trigonal TaSiC$_2$ [P3m1] / PET-OMat-S (machine-learned potential) / formation energy: 0.02 eV per atom
trigonal NiIrCo [P3m1] / SevenNet-0 (machine-learned potential) / formation energy: 0.09 eV per atom
monoclinic Sn$_3$CdO$_4$ [Cm] / r²SCAN (remark: doubtful: it includes the strain energy of another functional's geometry) / formation energy: -1.16 eV per atom
Hf4NbN5 [R-3m] / MACE-MPA-0 (machine-learned potential) / formation energy: -1.67 eV per atom
tetragonal InNaO [P4/mmm] / LDA / formation energy: -1.21 eV per atom
tetragonal HfTa$_2$C$_3$ [I4/mmm] / r²SCAN / formation energy: -0.89 eV per atom
cubic ScTe [Fm$\bar{3}$m] / PBEsol / formation energy: -1.16 eV per atom
monoclinic Pt$_4$HfSi$_3$ [Pm] / PBEsol / formation energy: -0.76 eV per atom
PbSi7C8 [P3m1] / MACE-MPA-0 (machine-learned potential) / formation energy: 0.01 eV per atom
ScPdZn [Cmcm] / PBEsol / formation energy: -0.72 eV per atom
monoclinic PtPd$_3$SiGe$_3$ [Pm] / SevenNet-l3i5 (machine-learned potential) / formation energy: -0.50 eV per atom
rhombohedral KBiO$_2$ [R$\bar{3}$m] / PBE / formation energy: -1.29 eV per atom
monoclinic Mg$_2$ZnS$_2$Se [Cm] / PET-MAD-S 1.6 (machine-learned potential) / formation energy: -1.38 eV per atom
monoclinic HFeO$_2$ [C2/c] / LDA (remark: doubtful: it includes the strain energy of another functional's geometry) / formation energy: -1.45 eV per atom; vs experimental value: HFeO2 (goethite (α), Pnma): formation enthalpy = -1.449 eV/atom (298 K)
trigonal ordered WS$_{1.5}$Se$_{0.5}$ [P3m1] / r²SCAN+rVV10 / formation energy: -0.87 eV per atom
monoclinic CoPt$_2$NiSi$_4$ [Pm] / r²SCAN (remark: doubtful: it includes the strain energy of another functional's geometry) / formation energy: -0.59 eV per atom